formula, space group, system, functional, energy relative to the unstrained cell [meV/atom], shear stress [GPa]
4H-elemental silver, P6_3/mmc, applied [0001]–[11-20] shear of +4.5%, PET-OMAD-S (machine-learned potential), 3.927, 1.555